With DFT (PBE), we obtain for In4AlP2As3 (100) [C2] (18.7 Å thick film) an electron affinity of 3.30 eV.

Calculations on MgZn3Si4N8 [P1] with PBE+D2 (remark: doubtful: it includes the strain energy of another functional's geometry) yield an energy of mixing ΔE_mix (reference states: ZnSiN2 and MgSiN2, both in space group Pna21) of -3.881 meV per atom.

With DFT (PBEsol), we obtain for ScIn2Al3N6 [P31m] an energy of mixing ΔE_mix (reference states: InAlN2 and ScAlN2, both in space group P3m1) of 0.170 meV per atom.

Calculations on Sb substituting for Mg (SbMg) (next to 1 S and 3 Te) in Mg3S2Te [P3m1] (sublattice concentration 1/12) with RPBE+D3 (remark: doubtful: it includes the strain energy of another functional's geometry) yield a substitutional energy of 3.30 eV.

Calculations on L10 NiCu with DFT (r2SCAN) (remark: doubtful) yield an electronic density of states near the Fermi level (within about 0.2 eV) of 1.034 states/eV per atom.

Calculations on a sheet of BiSb3Se2Te4 [Pm] (1 layer) with PBE+D3 (remark: doubtful) yield an electron affinity of 3.24 eV.

Calculations on Sn4Si4C5Ge3 [Pm] with MACE-MPA-0 (machine-learned potential) yield a volume per atom of 17.3 Å³/atom.

Calculations on the (110) surface of cadmium metal (Cd) [I4/mmm] (13.6 Å thick film) with DFT (r2SCAN) yield a work function of 3.92 eV. Experiment gives Cd (A3, P63/mmc) a work function of 4.1 eV.